Calculated properties

rMS-RPBEl run on Y3PSe2(11-20) surface (space group P-3m1), 8.0-Å-thick slab finished: work function = 2.72 eV
DFT (r2SCAN) run on BaZrP2(11-20) surface (space group R-3m), 9.8-Å-thick slab finished: work function = 3.35 eV
HSE12s run on ZrTi2Ni9 (space group R-3m), (0001) surface, 12.5 Å film finished: work function = 4.75 eV
HSE12s+SOC run on YNi2Al2(100) surface (space group I4/mmm), 3.9-Å-thick slab finished: work function = 4.06 eV